First-principles data

revPBE+D3(BJ) run on In4Sb3P (space group P-43m) (remark: doubtful) finished: transverse acoustic velocity vT in polycrystalline form = 1.735 km s⁻¹, Debye temperature derived from elastic moduli = 182.0 K
DFT (PBEsol) run on Si5C3 (space group P-43m) (remark: doubtful) finished: transverse acoustic velocity vT in polycrystalline form = 6.502 km s⁻¹, Debye temperature derived from elastic moduli = 921.1 K
PET-OMat-S (machine-learned potential) run on Mg2Cd2TeSe3 (space group C2) finished: transverse acoustic velocity vT in polycrystalline form = 1.852 km s⁻¹, Debye temperature derived from elastic moduli = 199.3 K
DFT (PBEsol) run on Ga6P3Sb2As (space group Pm) finished: transverse acoustic velocity vT in polycrystalline form = 2.904 km s⁻¹, Debye temperature derived from elastic moduli = 336.8 K
DFT (PBE) run on TaMo3 (space group Fm-3m) finished: transverse acoustic velocity vT in polycrystalline form = 2.998 km s⁻¹, Debye temperature derived from elastic moduli = 393.7 K
PET-OMat-S (machine-learned potential) run on W4Ta3Mo (space group Pm) finished: transverse acoustic velocity vT in polycrystalline form = 2.363 km s⁻¹, Debye temperature derived from elastic moduli = 305.8 K
MACE-MPA-0 (machine-learned potential) run on ScIn3O6 (space group Pc) finished: transverse acoustic velocity vT in polycrystalline form = 3.279 km s⁻¹, Debye temperature derived from elastic moduli = 470.6 K
SevenNet-0 (machine-learned potential) run on InGa3P2Sb2 (space group Cm) finished: transverse acoustic velocity vT in polycrystalline form = 1.928 km s⁻¹, Debye temperature derived from elastic moduli = 216.2 K